* ferroelectric Pca2_1 Hf<sub>0.5</sub>Zr<sub>0.5</sub>O<sub>2</sub>(001) film sandwiched between O-terminated RuO<sub>2</sub>(100) electrodes under short-circuit conditions, 8 cation planes thick, ordered alloy, rutile RuO2 strained to fit the film, abrupt single-domain model, polarization counted from cubic fluorite, with 1 O added for each outermost cation at its top interface, polarized away from the top interface: TASK on r²SCAN+rVV10 geometries (remark: not checked against measurements; sensitive to spin; sensitive to spin in the reference capacitor; the reference film became distorted at an interface) top-interface n-type SBH change from its stoichiometric value 0.22 eV